Computed values

We ran harmonic transition-state theory on rev-vdW-DF2 on the reaction CHNH* → CNH* + H* on Al/Cu-terminated η2-CuAl(001) (axes b < c < a) (remark: this method missed its lab check on barriers) and found that its log10 of the forward rate coefficient in s⁻¹ at 200 °C is -2.8, its log10 of the forward rate coefficient in s⁻¹ at 300 °C is 0.0, its log10 of the forward rate coefficient in s⁻¹ at 400 °C is 2.0 and its base-10 logarithm of the per-site reverse rate constant in s⁻¹ at 300 °C and unit coverages is 8.9.